Simulation summary

NaAg₂AlBr₆ (Fm3̄m) by PBEsol → calculated smallest direct gap 0.749 eV
SiS₂ (P3̄m1), with the lattice vectors of SiSe₂ by HSE06+D3(BJ) → calculated smallest direct gap 2.703 eV, median energy of the optical transitions 7.023 eV
SeO₂ (Cc) by PBEsol+D3(BJ) → calculated smallest direct gap 3.409 eV
ordered BeSiP₀.₅As₁.₅ (C2) by mTASK → calculated smallest direct gap 1.962 eV
ordered Hf₀.₅Ti₀.₅GeO₄ (Imm2), (001) in-plane biaxial strain of +0.75% by HSE12s → calculated smallest direct gap 3.844 eV
ordered PbS₀.₄Se₀.₂Te₀.₄ (I4mm), at a pressure of 4 GPa by HSEsol → calculated smallest direct gap 0.350 eV
ordered Hg₀.₈Zn₀.₂Se₀.₂Te₀.₈ (I4̄m2) by HSE06 → calculated smallest direct gap 0.209 eV
KTlBa2Br6 (R3) by HSE06 → calculated smallest direct gap 5.243 eV
Cd₂SnSe₃S (Cm), +3.6% uniaxial deformation along [001] by PBEsol → calculated smallest direct gap 0.934 eV
AlO (Imm2), (010) in-plane biaxial strain of -1% by vdW-DF2 → calculated smallest direct gap 3.098 eV
ordered Sr₀.₅Ca₀.₅CrO₄ (I4̄m2) by CAM-B3LYP+SOC → calculated smallest direct gap 7.062 eV, shear modulus (Hill average) 26.80 GPa, Young's modulus (Hill average) 71.26 GPa, elastic constant C11 128.3 GPa, elastic constant C12 17.33 GPa, elastic constant C13 42.31 GPa
half-Heusler NbIrGe by M06 → calculated smallest direct gap 2.538 eV